[r2SCAN+rVV10 shifted to the HSE06 gap] Y2SiBr2 (R-3m): α_dir(589 nm) = 35 per μm
[r2SCAN+rVV10 shifted to the HSE06 gap] Cr2S2BrCl (Pmm2, No. 25): α_dir(589 nm) = 8.1 per μm
[r2SCAN shifted to the HSE06 gap] Cs2BO3 (P6_3/mmc, No. 194): α_dir(589 nm) = 12 per μm
[r2SCAN shifted to the HSE06 gap] sodium rhodium hydride (Na3RhH4) (Cmcm, No. 63): α_dir(589 nm) = 28 per μm